When a neutral Ga vacancy (V<sub>Ga</sub>) in wurtzite gallium nitride (36-site supercell) is calculated with r²SCAN, the net spin moment of the cell is 3 μB and the largest spin moment on one atom is 0.277 μB.

When Mg3La3TlGa2 (space group P-6) is calculated with GGA-PBE (remark: doubtful: differences from other cells or methods may come from unequal k-meshes, smearings or other settings), the shear modulus (Hill average) is 31.66 GPa and the Young's modulus (Hill average) is 78.09 GPa.

We ran GLLB-SC on a sheet of W2SSe3 (space group C2/m) (1 layer) and found that its calculated smallest direct gap is 2.192 eV.

When rock-salt tin selenide(001) (space group Fm-3m, #225) (thickness t = 9.0 Å) is calculated with GGA-PBEsol (remark: doubtful: it includes the strain energy of another functional's geometry), the surface energy is 0.3 J/m2.

When a nanosheet of Bi<sub>3</sub>SbS<sub>3</sub>Te<sub>3</sub> is calculated with r²SCAN (remark: doubtful), the ionization energy is 5.9 eV.

When a neutral Sb vacancy (V<sub>Sb</sub>) (next to 3 Al and 1 Ga) in rhombohedral AlGaSb<sub>2</sub> (space group R3m, #160) (28-site supercell) is calculated with optB88-vdW, the calculated widest gap near the Fermi level is 0.256 eV and the calculated gap between filled and empty levels is 0.000 eV.

When monoclinic GeSi<sub>2</sub>(001) (space group C2/c, #15) (9.7 Å film with H-terminated surfaces) is calculated with AM05, the electron affinity is 3.6 eV.

We ran SevenNet-0+D3(BJ) (machine-learned potential) on SnGeSi2O8 (space group P1) and found that its transverse speed of sound in a polycrystal is 2.539 km/s and its elastic Debye temperature is 335.9 K.

We ran GGA-PBEsol on a neutral oxygen vacancy (V(O)) (3-fold site) in Hf1 O6 Sn1 Zn2 (space group No. 146) (40 atoms per supercell) and found that its mean outward shift of the defect site's first shell of neighbours is -0.244 Å and its largest shift of a host atom is 1.064 Å.

When F replacing O (F<sub>O</sub>) (site 2 of 4) in monoclinic PdAg<sub>2</sub>P<sub>2</sub>O<sub>7</sub> (space group C2/c, #15) (1-in-14 replacement) is calculated with GGA-PBE, the lattice constant a is 16.75 Å, the lattice constant b is 5.744 Å, the lattice constant c is 8.854 Å, the mean distance from the doped site to its 2 nearest neighbours is 1.850 Å and the change in volume per atom is 3.838 %.

When Si4C3Ge (space group Cm) is calculated with PET-OMAD-S (machine-learned potential), the formation energy is 0.1 eV/atom.

When tetragonal scheelite bismuth vanadate(001) (space group I4<sub>1</sub>/a, #88) (thickness t = 11.6 Å) is calculated with GGA-PBEsol, the mean distance to the nearest neighbour is 1.818 Å, the distance between the film's outermost nuclei is 10.40 Å and the shortest distance between two atoms is 1.662 Å.

When ScAl2InO6 (space group Cm) is calculated with MACE-MPA-0 (machine-learned potential), the bulk modulus is 155 GPa.

When Cs replacing Ba (Cs<sub>Ba</sub>) in hexagonal ScBaGeH (space group P-6m2, #187) (1-in-8 replacement) is calculated with MACE-MPA-0 (machine-learned potential), the substitution energy is 2.0 eV.

We ran r²SCAN+rVV10 on a neutral As vacancy (V<sub>As</sub>) (site 1 of 6) in monoclinic GaIn<sub>2</sub>As<sub>3</sub> (space group Cm, #8) (36-atom cell, chemical potentials of the pure elements) (remark: doubtful: it includes the strain energy of another functional's geometry) and found that its formation energy is 2.8 eV.

When monoclinic Ta<sub>2</sub>RbKO<sub>6</sub> (space group C2/m, #12) is calculated with GGA-PBEsol, the mean distance from Rb to its 4 nearest neighbours is 2.755 Å and the mean distance from K to its 4 nearest neighbours is 2.736 Å.

We ran PW91 on tetragonal AlCrMo(110) (space group I4mm, #107) (thickness t = 4.4 Å) (remark: doubtful: it includes the strain energy of another functional's geometry) and found that its surface energy is 2.2 J/m2.

Measurements on AlN (P63mc) find a C44 of 118 GPa (hexagonal, single crystal, 298 K), a Poisson's ratio of 0.237 (ceramic, sintered, 4-6 um grains, 1-2% voids), a longitudinal speed of sound of 10400 m/s, or 10.4 km/s (single crystal, thickness extensional mode), a transverse speed of sound of 6333 m/s, or 6.333 km/s (wurtzite) and a Debye temperature of 950 K. When wurtzite aluminum nitride (space group P6<sub>3</sub>mc, #186) is calculated with MACE-MPA-0 (machine-learned potential), the elastic constant C44 is 101.4 GPa, the Poisson's ratio (Hill average) is 0.246, the longitudinal speed of sound in a polycrystal is 10.00 km/s, the transverse speed of sound in a polycrystal is 5.806 km/s and the elastic Debye temperature is 871.1 K.

We ran GGA-PBEsol on H substituting for N (site 1 of 2) in Hf2CN (space group P2/m) (1 in 6) and found that its substitution energy is 2.9 eV.

In experiments on bulk In2O3 (corundum (α), R-3c), the optical gap is 3.7 eV. When the (0001) surface of corundum-type In2O3 (space group R-3c) (9.8 Å film) is calculated with LDA, the calculated band gap is 1.2 eV.

We ran LDA on a neutral O vacancy (V<sub>O</sub>) (site 1 of 3) in orthorhombic tantalum pentoxide (space group Cmmm, #65) (biaxially strained by -1% in the (001) plane, cell of 28 atoms) (remark: doubtful: the moment doesn't fit the electron count, so bands are partly filled on this k-mesh) and found that its net spin moment of the cell is 1.163 μB and its largest spin moment on one atom is 0.104 μB.

We ran GGA-PBE on trigonal MgBaNa<sub>2</sub>PNO<sub>8</sub> (space group P3, #143) and found that its mean electron effective mass is 0.62 m_e.

When monoclinic GeSi<sub>2</sub>N<sub>4</sub> (space group Pm, #6) is calculated with SevenNet-l3i5+D3(BJ) (machine-learned potential), the volume is 11 Å³/atom.

We ran PET-OMAD-S+D3(BJ) (machine-learned potential) on a sheet of PtS2 (space group P-3m1) (3 layers) and found that its cleavage energy is 1.0 J/m2.